[r²SCAN] BaSiH4 [Pnma]: formation energy = -0.3 eV/atom
[r2SCAN+rVV10] ordered Ga0.5Al0.5Cl3 [P-31m]: formation energy = -1.6 eV/atom
[r²SCAN] Mo2P [Pnma]: formation energy = -0.5 eV/atom
[r²SCAN] AuPt5Ti5LuGe6 [R3m]: formation energy = -0.9 eV/atom
[r2SCAN+rVV10] RaBaO4 [P2_1/m]: formation energy = -2.1 eV/atom
[r2SCAN+rVV10] NaYZn2S4 [P-3m1]: formation energy = -1.5 eV/atom
[r²SCAN] FeTiSi2 [Pbam], ISPIN = 1: formation energy = -0.6 eV/atom
[r2SCAN+rVV10] MoNaAs2 [P-6m2]: formation energy = -0.3 eV/atom